uncovered (111) face of Y<sub>2</sub>O<sub>3</sub> in its bixbyite form, surface Y atom (bonded to 5 O, and to 2 O of the adsorbate; 1.1 Å below the adsorbate-free surface's top heavy atom) beside reacted hexafluoroacetylacetone (enol) (split into C5HF6O2 (on Y) and H (on O)), adsorbate coverage of 0.52 per nm² by r2SCAN on r2SCAN+rVV10 geometries (remark: other products may be lower) => ground-state Bader charge of Y 2.23 e, final-state partial charge on Y from Bader analysis, including the charge of the core hole 2.55 e